crystal  case  method  remark  result
clean (100) surface of TiN  TiBr4 adsorbed on a full inhibitor layer of aniline (bound by aniline → C6H6N* + ½ H2; 4.5 per nm²), 1.78 nm² periodic slab, gas held at 10 Pa  transition-state theory on optB88-vdW//r²SCAN+rVV10  not checked against measurements; with estimated vibrations  log10 of the fractional coverage of physisorbed or chemisorbed intact molecules in equilibrium with the gas at 400 °C, not counting reactions -9.6
amorphous HfO2 with 6.7 OH per nm²  dicarbonyl(cyclopentadienyl)cobalt adsorbed, 1.19 nm² cell, gas at 10 Pa  transition-state theory on HSE06-D3(BJ)//r²SCAN+rVV10  not checked against measurements; one patch of a glass that a learned potential made  log10 of the fractional coverage of physisorbed or chemisorbed intact molecules in equilibrium with the gas at 250 °C, not counting reactions -4.0
clean Cu(111)  HfCl4 adsorbed on a full inhibitor layer of pyridine (bound by pyridine → C5H4N* + ½ H2; 4.7 per nm²), less one molecule per cell,, 1.48 nm² periodic slab, gas held at 10 Pa  transition-state theory on optB88-vdW//r²SCAN+rVV10  not checked against measurements; it binds more strongly between the inhibitors; rates may be too high at low temperature; with estimated vibrations  log10 of the fractional coverage of physisorbed or chemisorbed intact molecules in equilibrium with the gas at 250 °C, not counting reactions -5.3
amorphous SiO2 with 4.1 OH per nm², carrying the product of O-H* + CoCp2 → O-Co(C5H5)* + CpH  H2 adsorbed, 1.45 nm² cell, gas at 10 Pa  transition-state theory on ωB97M-V//r²SCAN+rVV10  not checked against measurements; one patch of a glass that a learned potential made; the precursor's own reaction is doubtful; the slab has a lower form  log10 of the fractional coverage of physisorbed or chemisorbed intact molecules in equilibrium with the gas at 250 °C, not counting reactions -11.1
clean Ru(0001)  HfCl4 adsorbed on a full inhibitor layer of 1,3-diisopropylimidazol-2-ylidene (bound by IiPr → C9H15N2* + ½ H2; 1.9 per nm²), 1.57 nm² periodic slab, gas held at 10 Pa  transition-state theory on optB88-vdW//r²SCAN+rVV10  not checked against measurements; with estimated vibrations  log10 of the fractional coverage of physisorbed or chemisorbed intact molecules in equilibrium with the gas at 250 °C, not counting reactions -7.6
clean W(110)  H2 adsorbed on a full inhibitor layer of ethanethiol (bound by EtSH → C2H5S* + ½ H2; 6.1 per nm²), 1.48 nm² periodic slab, gas held at 10 Pa  transition-state theory on rev-vdW-DF2//r²SCAN+rVV10  r2SCAN+rVV10 missed its lab check on layers' densities and losses  log10 of the fractional coverage of physisorbed or chemisorbed intact molecules in equilibrium with the gas at 250 °C, not counting reactions -6.2
wurtzite CoO(0001) with 5.7 bridging OH per nm² (a model of cobalt's native oxide), carrying the product of MoO2Cl2 → MoO2Cl* + Cl*  H2 adsorbed, 1.40 nm² cell, gas at 10 Pa  transition-state theory on r²SCAN+rVV10  not checked against measurements  log10 of the fractional coverage of physisorbed or chemisorbed intact molecules in equilibrium with the gas at 250 °C, not counting reactions -7.1
(0001) surface of β-Si3N4 with 6.0 OH and 6.0 NH groups per square nanometre  bis(ethylbenzene)molybdenum adsorbed, 1.50 nm² periodic slab, gas held at 10 Pa  transition-state theory on r²SCAN+rVV10  not checked against measurements; the slab has a lower form  log10 of the fractional coverage of physisorbed or chemisorbed intact molecules in equilibrium with the gas at 250 °C, not counting reactions -6.3
disordered RuO2 layer on Ru(0001), with 3.8 OH per nm² (a model of ruthenium's native oxide)  trimethylaluminium adsorbed, 1.57 nm² cell, gas at 10 Pa  transition-state theory on optB88-vdW//r²SCAN+rVV10  not checked against measurements; a lower, reacted state exists; includes a change of the surface's moments; includes a rearrangement of the surface; its electronic state is in doubt; one patch of a glass that a learned potential made  log10 of the fractional coverage of physisorbed or chemisorbed intact molecules in equilibrium with the gas at 250 °C, not counting reactions 0.0